DFT results

## clean W(110) surface, tetrakis(dimethylamido)hafnium adsorbed on a full inhibitor layer of aniline (bound by aniline → C6H6N* + ½ H2; 2.0 per nm²), less one molecule per cell,, 1.48 nm² periodic slab model
transition-state theory on optB88-vdW//r²SCAN+rVV10 results
remark: not checked against measurements; with estimated vibrations
Arrhenius parameter E_a of molecular desorption at 250 °C: 2.25 eV
lg(k_des/s⁻¹), molecular desorption, T = 150 °C: -3.1
lg(k_des/s⁻¹), molecular desorption, T = 250 °C: 2.0
lg(k_des/s⁻¹), molecular desorption, T = 350 °C: 5.5

## amorphous SiO2 surface with an OH density of 4.1 nm⁻², HfCl4 adsorbed on a full inhibitor layer of tris(dimethylamino)(methyl)silane (bound by SiMe(NMe2)3 + H* → SiC5H15N2* + C2H7N; 1.4 per nm²), less one molecule per cell,, 1.45 nm² periodic slab model
transition-state theory on ωB97M-V//r²SCAN+rVV10 results
remark: not checked against measurements; one patch of a glass that a learned potential made; the slab has a lower form; with estimated vibrations
Arrhenius parameter E_a of molecular desorption at 250 °C: 1.59 eV
lg(k_des/s⁻¹), molecular desorption, T = 150 °C: -0.9
lg(k_des/s⁻¹), molecular desorption, T = 250 °C: 2.7
lg(k_des/s⁻¹), molecular desorption, T = 350 °C: 5.2

## clean TiN(100), RuO4 adsorbed on a full inhibitor layer of acetylacetone (enol) (bound by Hacac → C5H7O2* + ½ H2; 3.4 per nm²), 1.78 nm² periodic slab model
transition-state theory on rev-vdW-DF2//r²SCAN+rVV10 results
remark: not checked against measurements; each molecule is taken to wait as the bound ion; it binds more strongly between the inhibitors; its electronic state is in doubt; the adsorbed precursor is ionized, so this holds only at about one per cell; with estimated vibrations
Arrhenius parameter E_a of molecular desorption at 250 °C: 1.25 eV
lg(k_des/s⁻¹), molecular desorption, T = 150 °C: 0.5
lg(k_des/s⁻¹), molecular desorption, T = 250 °C: 3.3
lg(k_des/s⁻¹), molecular desorption, T = 350 °C: 5.3

## a-Al2O3 (F coverage: 7.2 nm⁻²), (dimethylamino)trimethylsilane adsorbed, 1.11 nm² periodic slab model
transition-state theory on optB88-vdW//r²SCAN+rVV10 results
remark: not checked against measurements; one patch of a glass that a learned potential made; the slab has a lower form
Arrhenius parameter E_a of molecular desorption at 250 °C: 1.87 eV
lg(k_des/s⁻¹), molecular desorption, T = 150 °C: -2.5
lg(k_des/s⁻¹), molecular desorption, T = 250 °C: 1.8
lg(k_des/s⁻¹), molecular desorption, T = 350 °C: 4.7
lg(k_des/s⁻¹), molecular desorption, T = 450 °C: 6.7

## clean Ru(0001) surface, bis(ethylcyclopentadienyl)ruthenium adsorbed on a full inhibitor layer of trichloro(propyl)silane (bound by Si(nPr)Cl3 → SiC3H7Cl* + 2 Cl*; 1.3 per nm²), less one molecule per cell,, 1.57 nm² periodic slab model
transition-state theory on rev-vdW-DF2//r²SCAN+rVV10 results
remark: not checked against measurements; with estimated vibrations
Arrhenius parameter E_a of molecular desorption at 250 °C: 2.63 eV
lg(k_des/s⁻¹), molecular desorption, T = 150 °C: -12.9
lg(k_des/s⁻¹), molecular desorption, T = 250 °C: -6.8
lg(k_des/s⁻¹), molecular desorption, T = 350 °C: -2.8

## amorphous Si3N4, surface groups: 4.3 NH2/nm² + 4.3 NH/nm², H2 adsorbed on a full inhibitor layer of acetylacetone (enol) (bound by Hacac + NH2* → C5H7O2* + NH3; 3.4 per nm²), 1.16 nm² periodic slab model
transition-state theory on optB88-vdW//r²SCAN+rVV10 results
remark: r2SCAN+rVV10 missed its lab check on layers' densities and losses; one patch of a glass that a learned potential made; the slab has a lower form
Arrhenius parameter E_a of molecular desorption at 250 °C: 0.02 eV
lg(k_des/s⁻¹), molecular desorption, T = 150 °C: 12.6
lg(k_des/s⁻¹), molecular desorption, T = 250 °C: 12.6
lg(k_des/s⁻¹), molecular desorption, T = 350 °C: 12.6
lg(k_des/s⁻¹), molecular desorption, T = 450 °C: 12.6

## clean Mo(110) surface, trimethylgallium adsorbed on a full inhibitor layer of (dimethylamino)trimethylsilane (bound by SiMe3(NMe2) → SiC5H14N* + ½ H2; 2.0 per nm²), less one molecule per cell,, 1.54 nm² periodic slab model
transition-state theory on rev-vdW-DF2//r²SCAN+rVV10 results
remark: not checked against measurements; with estimated vibrations
Arrhenius parameter E_a of molecular desorption at 250 °C: 1.66 eV
lg(k_des/s⁻¹), molecular desorption, T = 150 °C: -1.4
lg(k_des/s⁻¹), molecular desorption, T = 250 °C: 2.4
lg(k_des/s⁻¹), molecular desorption, T = 350 °C: 5.0

## clean Pt(111) surface, MoF6 adsorbed, 1.07 nm² periodic slab model
transition-state theory on r²SCAN+rVV10 results
remark: a structure isn't fully relaxed; its electronic state is in doubt
Arrhenius parameter E_a of molecular desorption at 250 °C: 0.54 eV
log10(A_des / s⁻¹) for molecular desorption at 250 °C: 15.0
lg(k_des/s⁻¹), molecular desorption, T = 150 °C: 8.5
lg(k_des/s⁻¹), molecular desorption, T = 250 °C: 9.8
lg(k_des/s⁻¹), molecular desorption, T = 350 °C: 10.6
lg(k_des/s⁻¹), molecular desorption, T = 450 °C: 11.2